DFT results

Formula; Space group; System; Theory; Remark; Smallest-magnitude principal value of the ²⁷Al hyperfine tensor [MHz]; Principal ²⁷Al hyperfine coupling of second-largest magnitude [MHz]; Largest-magnitude principal value of the ²⁷Al hyperfine tensor [MHz]
wurtzite AlN; P63mc; ruthenium incorporated on the aluminum sublattice, charge -1, spin 1, about C3v symmetry, nucleus: Al with 4 N at 1.85 to 1.92 Å, 2.92 Å from the atom with the most spin, mean of 3 alike; HSE06 hybrid DFT; "the ground state is unsure; the isotropic part lacks core polarization"; 0.56; -1.62; -1.75
theta-Al2O3; -; hydrogen interstitial neighboring fluorine incorporated on the oxygen sublattice, charge -1, spin 1/2, on the O site with 3 Al at a mean 1.83 Å, about C1 symmetry, nucleus: Al with 3 O at 1.76 to 1.80 Å and 1 F at 1.93 Å, with the most spin; HSE06 hybrid DFT; "this charge is never the stable one; the isotropic part lacks core polarization"; 641; 644; 729